{"formula": "Hf₀.₅Zr₀.₅O₂:(Ga,F) in the polar Pca2₁ phase, 3.12% cation-site Ga and 1.56% anion-site F", "case": "no applied stress, Zr₁₆Hf₁₅GaO₆₃F quasirandom supercell (one configuration), homogeneous reversal via polar-spacer layer interchange", "xc": "LDA", "remark": "not checked against measurements", "energy of the switched state referenced to the as-built state, dopants staying on the same sites [meV per formula unit]": 15.8, "Ps along c (ΔP/2) [μC cm⁻²]": 54.0}
{"formula": "diamond cubic Si", "sg": "Fd-3m", "case": "Ir on Si's site, charge 0, spin 1/2, about C3v symmetry, nucleus: Si with 4 Si at 2.35 to 2.36 Å, 3.95 Å from the atom with the most spin, mean of 3 alike", "xc": "DD-PBE0 on HSE06 geometries", "spin density integrated over the atom's Voronoi cell [electrons]": 0.044}
{"formula": "aqueous cleavage of the Si-O bond of Si(CH2SiH3)(OH)2-OSiH3 (a cluster model of a low-k film or a silane's monolayer) by HF with H3O⁺", "case": "associative mechanism, 3 additional explicit waters, preformed etchant complex at 1 mol/L", "xc": "ωB97M-V/SMD//B3LYP-D4", "remark": "this method missed its lab check", "electronic energy of the adduct (third intermediate) referenced to the infinitely separated reactants [kJ/mol]": -25.8, "electronic energy of the fourth saddle point (hydrogen transfer) measured from the separated-reactant limit [kJ/mol]": -22.4, "relative electronic energy of intermediate 4 (adduct, separated reactants = 0) [kJ/mol]": -37.7, "ΔEel(TS5, Si–O cleavage) vs. separated reactants [kJ/mol]": -34.1, "relative electronic energy of the product complex (separated reactants set to zero) [kJ/mol]": -60.7}
{"formula": "elementary step MoF₆* + Al* → MoF₅* + AlF* on Mo(111)", "xc": "harmonic transition-state theory on RPBE//rev-vdW-DF2", "remark": "further bonds break past the saddle", "log10 of the forward reaction rate per site in s⁻¹ at unit coverages and 200 °C": 1.0, "log10 of the forward reaction rate per site in s⁻¹ at unit coverages and 300 °C": 2.8, "log10 of the forward reaction rate per site in s⁻¹ at unit coverages and 400 °C": 4.1, "log10 of the reverse reaction rate per site in s⁻¹ at unit coverages and 300 °C": -10.3}
{"formula": "gaseous ZnH", "case": "name: zinc monohydride", "xc": "ωB97X-D3(BJ)", "Zn–H interatomic distance [angstrom]": 1.609}
{"formula": "gas-phase dissociative ionization e⁻ + SnEt3Cl → SnEt2Cl + C2H5⁺ + 2 e⁻", "xc": "r2SCAN-D4//ωB97X-D3(BJ)", "remark": "not checked against measurements", "thermochemical threshold at 0 K [eV]": 10.68}
{"formula": "gaseous SiMe2(OMe)2", "case": "name: dimethoxydimethylsilane", "xc": "ωB97M-V without VV10//ωB97X-D3(BJ)", "μ [D]": 0.30}
{"formula": "Ni(CH₃N(CH₃)CH₂CHN(CH₃)CH₃) adsorbate on the Ni(111) slab", "xc": "r2SCAN+rVV10//rev-vdW-DF2", "remark": "the same calculation in rev-vdW-DF2 missed its lab check", "formation energy relative to Ni(s), CH₄(g), NH₃(g) and H₂(g) [eV]": 6.18}
{"formula": "B2 RuAl", "sg": "#221", "case": "Fe_Al defect", "xc": "PBEsol", "remark": "not checked against measurements", "Ω_rel [Å^3]": -1.7, "local magnetic moment on the solute atom [Bohr magnetons]": 2.4, "total magnetization change on defect formation [Bohr magnetons]": 2.8, "slope of the defect formation energy versus biaxial strain in the (001) plane (tensile positive) [meV/%]": 24, "slope of defect formation energy vs. axial tensile strain, uniaxial stress in the [100] direction [meV/%]": 8}
{"formula": "gas-phase reaction Hf(CH3)2Cp2 + cyclo[OSiH2OSiH2OSiH2] → Hf(OSiH2OSiH2OSiH2(cyclo[CHCHCHCHCH]))(CH3)2Cp", "case": "second reactant: a molecular model of a siloxane ring of three Si; surface modeled: silica", "xc": "transition-state theory with Eckart tunneling on PW6B95-D3(BJ)//ωB97X-D3(BJ)", "remark": "not checked against measurements; another of the model's groups binds in the highest saddle, which may lie too low", "decadic logarithm of the reaction rate constant in cm³ per molecule per second at 100 °C in the high-pressure limit": -37.2, "decadic logarithm of the reaction rate constant in cm³ per molecule per second at 200 °C in the high-pressure limit": -32.6, "decadic logarithm of the reaction rate constant in cm³ per molecule per second at 300 °C in the high-pressure limit": -29.7, "decadic logarithm of the reaction rate constant in cm³ per molecule per second at 400 °C in the high-pressure limit": -27.5}
{"formula": "gaseous VO(OH)3", "case": "name: trihydroxooxovanadium", "xc": "B2GP-PLYP-D3(BJ)//ωB97X-D3(BJ)", "remark": "not checked against measurements; spin-contaminated", "vertical ionisation energy (VIE) [eV]": 11.62}
{"formula": "conversion of surface-bound cyclo[C(CHCH)CH(O)CHCHCHCH] to cyclo[C(CHC)CH(O)CHCHCHCH] by O adatoms, with OH* as co-product, on Ru(10-15)", "xc": "r2SCAN+rVV10//rev-vdW-DF2", "remark": "not checked against measurements", "ΔE_rxn (species adsorbed separately) [eV]": -0.42}
{"formula": "amorphous mixed oxide of indium, gallium and zinc in the atomic proportions 3:1:2", "case": "O atom (bonded to 4 In; 3.99 Å from the defect) at interstitial H (charge +1; as a hydroxyl; nearest metals Ga at 2.4 Å, In at 2.6 Å, In at 2.6 Å, Zn at 2.7 Å and In at 2.8 Å)", "xc": "HSE06 on r2SCAN geometries", "remark": "such values missed their lab check; a learned potential made the glass", "¹⁷O C_Q [MHz]": 3.56}
{"formula": "ZrO₂:Ti (Pca2₁, Ti on 3.12% of cation sites)", "case": "cell and ions relaxed to zero stress, single Zr₃₁TiO₆₄ SQS cell, single-domain state, 1 along the long axis, 3 along P measured from the fluorite phase", "xc": "PBEsol", "remark": "not checked against measurements", "stiffness coefficient C44 [GPa]": 80, "stiffness coefficient C55 [GPa]": 80, "stiffness coefficient C66 [GPa]": 118}
{"formula": "the reaction Ta(NH3)Cl3* → Ta(NH3)Cl2* + Cl* on N-terminated ε-TaN(10-11)", "xc": "rev-vdW-DF2", "remark": "this method missed its lab check", "ETS − EIS, with the adsorbed reactant as initial state [eV]": 0.24}
{"formula": "w-AlN", "case": "B_N defect, defects of charge -2, no scattering by free electrons or holes, mean over crystal directions", "xc": "PBEsol (partly with r2SCAN force constants) + T-matrix and Boltzmann transport", "remark": "the same calculation in r2SCAN missed its lab check on dopants that give free carriers; the defect's scattering is probably a little low; the change in the bonds probably reaches beyond the atoms calculated", "defect concentration for a 10% reduction in lattice thermal conductivity at 300 K [cm^-3]": 8e+18, "defect concentration for a 50% reduction in lattice thermal conductivity at 300 K [cm^-3]": 1.1e+20}
{"formula": "gas-phase dissociative ionization e⁻ + (CH2SiH2)2 → C2H7Si2 (SMILES [CH]1[SiH2]C[SiH2]1) + H⁺ + 2 e⁻", "case": "parent molecule: 1,3-disilacyclobutane", "xc": "B2GP-PLYP-D3(BJ)//ωB97X-D3(BJ)", "remark": "not checked against measurements", "thermochemical threshold at 0 K [eV]": 17.69}
{"formula": "rutile SnO2", "sg": "P42/mnm", "case": "Mg on Sn's site, charge +1, spin 3/2, about Cs symmetry, nucleus: Sn with 6 O at 2.02 to 2.08 Å, 3.61 Å from the atom with the most spin, mean of 2 alike", "xc": "r2SCAN on HSE06 geometries", "remark": "a lower, rearranged state exists; the ground state is unsure", "spin density integrated over the atom's Voronoi cell [electrons]": -0.001}
{"formula": "4H-SiC", "case": "O_C-Oᵢ associate, 4H structure, net charge 0, near-Cs geometry, strictly C1", "xc": "RPBE at r2SCAN's lattice", "d_avg(O–Si) for the second of two defect O atoms (2 Si neighbors) [angstrom]": 1.629, "average O–Si bond length over 2 bonds to one of the two O atoms in the defect [angstrom]": 1.629}
{"formula": "OH-terminated amorphous Al₂O₃ (7.2 OH nm⁻²)", "case": "reaction [C2H3O2]* + MoOF4 → F* + [C2H3O2]MoOF3* at a full inhibitor layer of acetic acid (bound by AcOH + OH* → C2H3O2* + H2O; 5.4 per nm²), less one molecule per cell,, slab cell with a surface area of 1.11 nm²", "xc": "r2SCAN+rVV10", "remark": "not checked against measurements; an unconfirmed saddle; one patch of a glass that a learned potential made; the reference layer relaxed to a lower form; the slab has a lower form", "ETS − E(separated reactants) [eV]": -0.24, "activation barrier from the adsorbed state [eV]": 0.80}
{"formula": "Ag_6 on the (101) face of α-cristobalite SiO₂, single silanol number 4.9 OH/nm²", "case": "most favorable stacked or standing-up configuration", "xc": "r2SCAN+rVV10", "minimum Ag–Ag distance within the cluster [angstrom]": 2.64, "nearest-neighbor distance to a surface O atom [angstrom]": 2.40, "Q_Bader of the cluster [e]": 0.11, "net spin magnetisation of the cluster by Hirshfeld partitioning [Bohr magnetons]": 0.0, "adhesion energy of the cluster to the support, without cluster relaxation energy (positive = attractive) [eV]": 1.51}
{"formula": "decomposition of SiI₂* to SiI* + I* over silicon-terminated C54 TiSi₂(111) with additional preadsorbed silicon (17.6 atoms/nm²)", "case": "lateral cell area: 1.36 nm²", "xc": "rev-vdW-DF2", "remark": "this method missed its lab check on clean surfaces' barriers; the layer has a lower arrangement that the search missed; the surface itself rearranges; the layer rearranges into a lower form than its reference; the search may have missed a lower arrangement of the layer", "transition-state energy relative to the gas-phase reactant [eV]": -2.63}
{"formula": "amorphous Ga-Zn mixed oxide with a molar Ga-to-Zn ratio of 1:1", "case": "Ga atom (bonded to 4 O; 3.76 Å from the defect) at an O vacancy (charge 0; the missing O was bonded to 2 Ga and 1 Zn; nearest metals Ga at 1.4 Å, Zn at 1.8 Å, Ga at 2.1 Å, Ga at 3.3 Å and Zn at 3.3 Å)", "xc": "HSE06 on r2SCAN geometries", "remark": "such values missed their lab check; a learned potential made the glass", "nuclear quadrupole coupling constant C_Q of ⁷¹Ga [MHz]": 14.7}
{"formula": "O₂ bound to the silicon-terminated (10-11) face of hexagonal-phase MoSi₂", "xc": "RPBE//rev-vdW-DF2", "remark": "the same calculation in rev-vdW-DF2 missed its lab check", "adsorption energy ΔE_ads (exothermic negative) [eV]": -2.22, "ΔE_form (ref. H₂O(g) and H₂(g)) [eV]": 2.51}
{"formula": "C₂H₆ adsorbed on hydroxylated wurtzite ZnO(10-10), with 3.0 terminal OH, 3.0 bridging OH and 3.0 H₂O per nm²", "case": "molecular adsorption, coverage 0.75 nm⁻²", "xc": "ωB97M-V//r2SCAN+rVV10", "remark": "not checked against measurements", "adsorbate binding energy Eb (more negative = stronger binding) [eV]": -0.30}
{"formula": "gas-phase reaction InMe2(NEtMe) → InHMe2 + MeN=CHMe", "xc": "PBE0-D3(BJ)", "remark": "not checked against measurements", "ΔH^‡(298 K), single step [kJ/mol]": 127.1, "entropy of activation at 298 K and 1 bar (one step) [J/(mol K)]": -14}
{"formula": "the Ni adatom on Si-terminated fluorite NiSi2(311)", "case": "ideal cut, lowest-energy termination", "xc": "RPBE + transition-state theory with r2SCAN vibrations", "remark": "the same calculation in r2SCAN missed its lab check on pure metals' adatoms; its lowest form is Ni on Si's site plus Si adatom; which defect holds an off-stoichiometry is unsure; a lower path may exist; a lower form of the defect may exist; this ideal face wouldn't be stable in equilibrium", "lg(δD) for surface mass transport, δD in cm³/s, T = 100 °C, across [0-11], stoichiometric crystal": -36.9, "lg(δD) for surface mass transport, δD in cm³/s, T = 300 °C, across [0-11], stoichiometric crystal": -27.4, "lg(δD) for surface mass transport, δD in cm³/s, T = 400 °C, across [0-11], stoichiometric crystal": -24.9}
{"formula": "hexagonal Al₃Y", "sg": "#194", "case": "exactly stoichiometric", "xc": "RPBE + transition-state theory with r2SCAN vibrations", "remark": "the same calculation in r2SCAN missed its lab check on diffusion in compounds; a lower path may exist", "Arrhenius activation energy of the c-axis mass-transport diffusion coefficient of Al (not the tracer coefficient) at 300 °C [eV]": 2.22, "lg D of Al parallel to c at 100 °C, mass-transport diffusivity rather than tracer diffusivity, D in cm² s⁻¹": -30.6, "lg D of Al parallel to c at 300 °C, mass-transport diffusivity rather than tracer diffusivity, D in cm² s⁻¹": -20.2, "lg D of Al parallel to c at 400 °C, mass-transport diffusivity rather than tracer diffusivity, D in cm² s⁻¹": -17.3}
{"formula": "isolated neutral He–Al diatomic system", "case": "lowest-energy state found, μ > 0 for Al(δ+) polarity", "xc": "scalar-relativistic r2SCAN", "μ at 0.6 Å separation [D]": -1.95, "μ at 0.7 Å separation [D]": -2.13, "μ at 0.8 Å separation [D]": -2.31, "μ at 0.9 Å separation [D]": -2.44, "μ at 1 Å separation [D]": -2.52, "μ at 1.1 Å separation [D]": -2.52}
{"formula": "OH-terminated m-HfO₂(001) (7.6 bridging OH nm⁻²)", "case": "C atom (in C5H7O2; bonded to 3 H and C; one of 2 alike) of reacted acetylacetone (enol) (split into C5H7O2 (on Hf) and H (on O)), adsorption density 0.95 nm⁻²", "xc": "HSE06 ΔSCF on r2SCAN+rVV10 geometries", "remark": "not checked against measurements; other products may be lower", "ΔBE(C 1s) vs. C bonded to 3 H and C in Hacac(g) (heavy neighbor at 1.50 Å) [eV]": -1.01}
{"formula": "TS1 for Si–O bond cleavage in Si(OSiH₃)F₂-OSiH₃ (SiO₂ cluster model) by aqueous OH⁻", "case": "3 further explicit waters, etchant at 1 mol/L, associative path; at this point: Si-O forms and H transfer", "xc": "ωB97M-V/SMD//B3LYP-D4", "Wiberg bond index (WBI) for the Si-O bond to the departing group": 0.76, "net atomic charge of the silicon centre from intrinsic atomic orbitals [e]": 2.04, "leaving O atom charge (IAO) [e]": -1.01, "Wiberg index of the developing Si···O bond": 0.09}
{"formula": "initially bare Ir(111), after adsorbing 11.8 I per nm²", "case": "removal of one surface atom as IrI3(g), 0.76 nm² cell", "xc": "RPBE//r2SCAN+rVV10", "remark": "not checked against measurements; a rebuilt layer, which a real surface needn't reach; an upper bound", "energy required for removal at the least strongly held site found, any ligands being taken from the surface [eV]": 1.49}